In2PSb (C2), (100) surface, 17.5 Å film by HSEsol (remark: doubtful: the k-mesh, or the interpolation on it, may be too coarse) => ionization potential (IP) 5.10 eV
ZnGe2O5 (No. 15) by HSE06 => crystal density 5.328 g/cm^3, mean nearest-neighbour distance 1.796 Å, unit-cell parameter a 7.227 Å, length of lattice vector b 8.127 Å, cell length c 7.067 Å, interaxial angle β in the conventional cell 119.2 deg
Cu2UAs2 (No. 164), point defect V_Cu^{0}, 30-atom host supercell, chemical potentials taken from the elemental phases by rVV10 (remark: doubtful: it includes the strain energy of another functional's geometry) => E_form 0.39 eV
Al3Pd (No. 62), point defect V_Al^{0} (site 1 of 2), supercell size: 32 atoms, chemical potential limit: Pd-rich by MACE-MPA-0 (machine-learned potential) => E_form 0.48 eV
CrAsTe (P213), (001) surface, 12.5 Å film by r2SCAN => net spin moment 1.00 μ_B/atom
FeRu2Nb (No. 123) by SevenNet-l3i5 (machine-learned potential) => ΔH_f -0.06 eV atom⁻¹
PdK2S2 (No. 55) by PBEsol => electron effective mass m* 0.75 m0
Bi2PtSr6 (10-10) surface (No. 189), 7.6-Å-thick slab by r²SCAN+SOC (remark: doubtful: it includes the strain energy of another functional's geometry) => specific surface energy 0.46 J/m^2
GaIr2W (110) surface (No. 123), 4.0-Å-thick slab by LDA => electronic density of states near the Fermi level (within about 0.2 eV) 0.954 states/eV per atom
Al2Mo3NbC2 (No. 156), point defect Al_Mo^{0} (site 3 of 3), 32-atom host supercell, chemical potentials taken from the elemental phases by vdW-DF3-opt1 (remark: doubtful: it includes the strain energy of another functional's geometry) => E_form 0.99 eV
GaAlCu2SeTe3 (No. 8) by BLYP+D3 (remark: doubtful: it includes the strain energy of another functional's geometry) => energy of mixing ΔE_mix (reference states: Cu2Ga2SeTe3 and Cu2Al2SeTe3, both in space group Cm) -0.191 meV/atom
MnFrBr3 (10-10) surface (No. 194), 19.8-Å-thick slab by HSE12s (remark: not the ground state) => net spin moment 1.00 μ_B/atom
ZnNi2Mn (110) surface (No. 225), 8.0-Å-thick slab by r2SCAN => mean nearest-neighbour distance 2.450 Å, film thickness (nucleus to nucleus) 6.339 Å, shortest interatomic contact 2.399 Å
Bi4Ca4SrBa3S2 (No. 38) by PBEsol => electron effective mass m* 0.17 m0
Mo7W5 (No. 10), point defect W_Mo^{0} (site 4 of 4), supercell size: 24 atoms, chemical potential limit: Mo-rich by PBEsol => E_form 0.02 eV
gamma-Ti3O5 (C2/c), Cu substituting for Ti (site 2 of 2), 1 in 12 by HSE06 => electronic density of states near the Fermi level (within about 0.4 eV) 0.159 states/eV per atom